1. SiO2(101) (α-cristobalite, 4.9 single silanols/nm²), band of the O-H stretch of hydrogen-bonded OH bonded to Si (the lower in wavenumber of 2 such; one mode per cell) at the reacting site after the step O-H* + SiMe3(OMe) → O-SiMe2(OMe)* + CH4, 1.6 nm² surface cell: DFT-PBEsol (remark: the product may have lower forms) mean bond distance of the stretching bonds 0.998 Å